Within DFT-PBEsol, rhombohedral GaInMn6C2 (space group R-3m, No. 166) (2 + 2 superlattice) is found to have a density of states within about 0.4 eV of the Fermi level of 0.917 states/eV per atom, a spin polarisation near the Fermi level of -28.84 % and a largest spin moment on one atom of 1.483 μB.

Within r2SCAN+D3(BJ), tetragonal CuLiAg2Ti4 (space group P4mm, No. 99) (1 + 1 superlattice) is found to have a density of states within about 0.4 eV of the Fermi level of 0.510 states/eV per atom.

orthorhombic NbTaCN (space group Pmma, No. 51) (1 + 1 superlattice) was studied in DFT-PBE, where its density of states within about 0.4 eV of the Fermi level equals 0.412 states/eV per atom.

trigonal CrZrCN (space group P3m1, No. 156) was studied in PW91, where its density of states within about 0.4 eV of the Fermi level equals 0.702 states/eV per atom, its spin polarisation near the Fermi level equals 48.94 % and its largest spin moment on one atom equals 1.559 μB.

Within PBE+SOC, orthorhombic ordered TaAs0.5P0.5 (space group Imm2, No. 44) is found to have a density of states within about 0.4 eV of the Fermi level of 0.190 states/eV per atom.

Within DFT-PBE, monoclinic BiSn2Ni3Sb (space group Cm, No. 8) (1 + 1 superlattice) is found to have a density of states within about 0.4 eV of the Fermi level of 0.465 states/eV per atom.

Within PBEsol+SOC, TaC (space group P63mc) is found to have a density of states within about 0.4 eV of the Fermi level of 0.358 states/eV per atom.

NaCl-type CdTe was studied in PW91 (remark: doubtful), where its density of states within about 0.4 eV of the Fermi level equals 0.357 states/eV per atom.